Simulation summary

- Nb2Ir2InSb (No. 122), T/K = 600: r2SCAN a-axis κ_ph within one 100 nm crystallite 5.0 W m⁻¹ K⁻¹, lattice thermal conductivity κ_L of an individual 100 nm crystallite along the b axis 5.0 W m⁻¹ K⁻¹, lattice thermal conductivity κ_L of an individual 100 nm crystallite along the c axis 4.7 W m⁻¹ K⁻¹
- RbKZn2Sb2 (No. 164), T/K = 300: r2SCAN+rVV10 a-axis κ_ph within one 100 nm crystallite 2.5 W m⁻¹ K⁻¹, lattice thermal conductivity κ_L of an individual 100 nm crystallite along the b axis 2.5 W m⁻¹ K⁻¹, lattice thermal conductivity κ_L of an individual 100 nm crystallite along the c axis 0.59 W m⁻¹ K⁻¹
- langasite-type La3Ga5ZrO14, T/K = 600: r2SCAN a-axis κ_ph within one 100 nm crystallite 1.1 W m⁻¹ K⁻¹, lattice thermal conductivity κ_L of an individual 100 nm crystallite along the b axis 1.1 W m⁻¹ K⁻¹, lattice thermal conductivity κ_L of an individual 100 nm crystallite along the c axis 1.3 W m⁻¹ K⁻¹
- RbI3 (No. 62), T/K = 300: r2SCAN+rVV10 a-axis κ_ph within one 100 nm crystallite 0.28 W m⁻¹ K⁻¹, lattice thermal conductivity κ_L of an individual 100 nm crystallite along the b axis 0.21 W m⁻¹ K⁻¹, lattice thermal conductivity κ_L of an individual 100 nm crystallite along the c axis 0.26 W m⁻¹ K⁻¹